First-principles data

Calculations on a neutral missing oxygen atom (site 3 of 4) in RhLa4O7 (C2/m) (36-atom supercell, elemental reference states) with r²SCAN+D3(BJ)-ATM (remark: doubtful: it includes the strain energy of another functional's geometry) yield a formation energy E_f of 3.2 eV.